r2SCAN+rVV10 predicts that a cubic MgTe$_2$ (100)/rhombohedral Al$_2$O$_3$ (01$\bar{1}$2) junction has a work of separation of 0.741 J/m², a shortest distance across of 2.07 Å and an interface dipole of 1.25 eV.
r²SCAN gives a film of amorphous LaScO$_3$ on 4H-SiC (remark: a learned potential made the glass) an insulator density of 5.05 g/cm³ and an insulator's optical permittivity of 4.16.
r2SCAN+rVV10 gives Cu(001) on ZnO(10−10) (wurtzite structure) a spacing of 2.02 Å.
r2SCAN+rVV10 gives In (101) on top of Si-terminated La$_2$SiO$_5$ (010) (X1 oxyorthosilicate type) (remark: this method failed a lab check: a work of adhesion's change between two substrates) a work of separation of 0.500 J/m², a work of adhesion (at most twice the metal's surface energy) of 0.504 J/m² and a contact angle of 91.4 degrees.
r2SCAN with HSE06 band edges gives Ir3Mo on amorphous ZrO2 (remark: a learned potential made the glass; doubtful) a hole barrier of 3.26 eV.
r2SCAN+rVV10 with HSE06 band edges predicts that tetragonal Mo$_2$N (001) on a hexagonal CdS (10$\bar{1}$0) substrate (remark: this method failed a lab check: a barrier's change between two metals on one substrate) has an electron barrier of -0.00886 eV and a hole barrier of 2.20 eV.
r2SCAN+rVV10 with HSE06 band edges predicts that 1L-CdCl$_2$/1L-MoS$_2$ has an electron barrier from the lower sheet into the upper of 0.636 eV.
r2SCAN+rVV10 gives a hexagonal ZnO (11$\bar{2}$0)/M'-type GdTaO$_4$ (001) junction a work of separation of 2.02 J/m², a shortest distance across of 1.93 Å and an interface dipole of -0.891 eV.
r2SCAN+rVV10 predicts that Os(0001) on Ga2O3(100) (β-gallia structure) has a spacing of 2.17 Å.
r2SCAN+rVV10 gives a scheelite-type CaZnF$_4$ (112)/orthorhombic K$_2$Se$_3$ (110) junction a work of separation of 0.582 J/m², a shortest distance across of 2.40 Å and an interface dipole of 0.945 eV.
r2SCAN+rVV10 predicts that a face-centered cubic Au (110)/cubic In$_2$O$_3$ (110) junction has a shortest distance across of 2.20 Å and an interface dipole of 0.319 eV.
r2SCAN+rVV10 with HSE06 band edges predicts that orthorhombic Sb$_2$Se$_3$ (100) with an orthorhombic perovskite YScO$_3$ (001) overlayer has a valence offset (film less substrate) of -1.62 eV and a conduction offset (film less substrate) of 3.34 eV.
r2SCAN+rVV10 predicts that a cubic LaPd$_3$ (100)/cubic YP (100) junction has a work of separation of 2.53 J/m², a shortest distance across of 2.71 Å and a contact potential of 0.928 eV.
r2SCAN+rVV10 with HSE06 band edges predicts that tetragonal SrWO$_4$ (001) with a tetragonal ZnGa$_2$S$_4$ (100) overlayer has a valence offset (film less substrate) of 1.72 eV and a conduction offset (film less substrate) of -0.660 eV.
r2SCAN+rVV10 predicts that a tetragonal TiH$_2$ (101)/face-centered cubic Au (100) junction has a work of separation of 2.24 J/m², a shortest distance across of 2.42 Å and a contact potential of -1.03 eV.
r2SCAN+rVV10 gives a cubic CaTe (100)/cubic SrTiO$_3$ (100) junction a work of separation of 0.631 J/m², a shortest distance across of 2.47 Å and an interface dipole of 0.658 eV.
r2SCAN+rVV10 gives a rhombohedral Bi (0001)/orthorhombic RuGa$_2$ (001) junction a shortest distance across of 2.69 Å and an interface dipole of -0.145 eV.
r2SCAN+rVV10 predicts that a 3C-Ag (100)/tetragonal PrOBr (001) junction has a shortest distance across of 3.19 Å and an interface dipole of 0.491 eV.
r2SCAN+rVV10 gives a cubic LaRh$_2$ (111)/trigonal Ge$_2$As$_2$Te$_5$ (0001) junction (remark: this method failed a lab check: work of separation) a work of separation of 1.67 J/m².
HSE06 with spin–orbit coupling predicts that In$_x$Al$_{1-x}$As (x = 0.4375)/Al$_x$Ga$_{1-x}$As (x = 0.75) on In$_{0.125}$Al$_{0.875}$As(001) has an electron barrier from the first layer into the second of 0.0765 eV, a hole barrier from the first layer into the second of 0.164 eV, a computed first layer's gap of 1.65 eV and a computed second layer's gap of 1.89 eV.
r2SCAN+rVV10 with HSE06 band edges gives P-62m CaP(10-10) on Cmce BaB2Se6(001) a valence offset (film less substrate) of 1.28 eV and a conduction offset (film less substrate) of -0.285 eV.
r²SCAN predicts that the Hf/AlSb (001) metal-semiconductor junction has an interface energy of 0.308 J/m².
r2SCAN+rVV10 gives a tetragonal SrTiN$_2$ (001)/cubic SrTiO$_3$ (100) junction a work of separation of 3.22 J/m², a shortest distance across of 2.04 Å and an interface dipole of -2.62 eV.
r2SCAN+rVV10 predicts that an orthorhombic Ca$_2$SiO$_4$ (010)/orthorhombic CaCl$_2$ (110) junction, coincidence cell 2 has a work of separation of 1.05 J/m², a shortest distance across of 2.14 Å and an interface dipole of -1.34 eV.
r2SCAN+rVV10 predicts that Fm-3m Ag(111) on P63/mmc Ru(10-11) has a work of separation of 3.15 J/m², a shortest distance across of 2.68 Å and a contact potential of -0.556 eV.
r2SCAN+rVV10 with HSE06 band edges predicts that P-3m1 La2O2S(01-11) on Pm-3m SrTiO3(100) has a valence offset (film less substrate) of 0.624 eV and a conduction offset (film less substrate) of 1.37 eV.
r2SCAN+rVV10 gives a cubic YB$_{12}$ (110)/body-centered cubic W (110) junction, coincidence cell 2 a work of separation of 4.57 J/m², a shortest distance across of 2.15 Å and a contact potential of 0.485 eV.
r2SCAN+rVV10 with HSE06 band edges gives CsCl-type PrMg (110) on a cubic La$_2$O$_3$ (110) substrate (remark: this method failed a lab check: a barrier's change between two metals on one substrate; 4f levels left out) an electron barrier of 0.807 eV and a hole barrier of 4.10 eV.
r2SCAN+rVV10 predicts that a bct In (110)/pyrite-type PdAs$_2$ (100) junction has a work of separation of 1.38 J/m², a shortest distance across of 2.68 Å and a contact potential of -1.04 eV.
r2SCAN+rVV10 with HSE06 band edges predicts that L-Mg$_2$NF (001) with a rhombohedral TlBiS$_2$ (10$\bar{1}$4) overlayer has a valence offset (film less substrate) of 1.24 eV and a conduction offset (film less substrate) of -2.04 eV.
r2SCAN+rVV10 predicts that a tetragonal NbRu (101)/α-Tl (0001) junction has a work of separation of 2.02 J/m², a shortest distance across of 2.78 Å and a contact potential of 0.711 eV.
r2SCAN+rVV10 with HSE06 band edges predicts that tetragonal LuVO$_4$ (100) with a monoclinic CuNbO$_3$ (110) overlayer has a valence offset (film less substrate) of 2.36 eV and a conduction offset (film less substrate) of 0.180 eV.